An O atom (bonded to C) of intact adsorbed CO on amorphous Al2O3 bearing 7.2 fluorine atoms per square nanometer (coverage 0.90 per nm²) was studied in PBEsol ΔSCF on r2SCAN+rVV10 geometries (remark: not checked against measurements; one small patch, and a learned potential made the glass; the surface is metastable, as it has a lower form; less sure, as electrons probably drifted into a level that the hole pulls down), where its core-level O 1s binding-energy shift (relative to O bonded to C in gaseous CO) equals -0.16 eV.